Simulation summary

DFT (PBEsol) gives NbVCu2Ge4 (P4mm) a ΔH_f of -0.26 eV atom⁻¹.